non-crystalline HfO2 layer over a non-crystalline InGaZnO4 underlayer, O atom (bonded to 1 H at 0.97 Å, 1 Ga at 1.94 Å, 1 Zn at 2.06 Å and 1 In at 2.29 Å; bonded to the added H; 5.5 Å into the amorphous InGaZnO4 from the interface) at an O vacancy with added 2 H (charge +2; 5.1 Å into the amorphous InGaZnO4 from the interface) in a stack | HSE06 ΔSCF (remark: atoms' shifts narrowly missed their lab check; one small model of the interface; includes a wider rearrangement of the stack; the passivant doesn't stay bonded at the defect) | O 1s binding energy shift relative to the average inside the defect-free amorphous InGaZnO4: 2.50 eV
TiSi2 [Cmcm], Ag migration by the vacancy mechanism, on Ti's site, paired with a vacancy of Ti, axes a < c < b, rich limits set by the pure elements or spontaneous vacancies, ignoring other compounds | PBEsol on r²SCAN geometries (remark: the same calculation in r2SCAN missed its lab check; an upper bound; diffusion in real samples may be far faster) | diffusion activation energy at the equilibrium vacancy concentration under Ti-rich conditions: 6.94 eV | diffusion activation energy at the equilibrium vacancy concentration under Si-rich conditions: 4.93 eV
freestanding WSi2N4 monolayer with one inner N atom replaced by C | DFT-HSE06 (remark: a carrier spreads over the cell; such sites, shapes and spins missed their lab check) | total spin moment, charge state 0: 1 μB | d(C–Si) to the nearest neighbour at q = 0: 1.78 Å | Bader charge on C (q = 0): -1.82 e
Ge(100)-2×1 with the dangling bond of every dimer atom saturated by one I, etch step (*Ge)2(*GeI)GeI + HCl(g) → (*Ge)2GeICl + *GeHI (HCl breaking the Ge-Ge dimer bond), 1.28 nm² slab model | HSE06-D3(BJ)//r²SCAN+rVV10 (remark: its k-points omit Γ, so the gap may be too wide) | computed Eg of the thin slab before reaction, surface states included: 1.51 eV | pre-reaction highest occupied energy level of the slab with respect to vacuum: -5.81 eV | slab conduction band minimum (CBM) including surface states, relative to vacuum, before reaction: -4.30 eV | computed thin-slab bandgap (transition state, surface states included): 1.29 eV | computed thin-slab band gap including surface states with the products adsorbed: 1.48 eV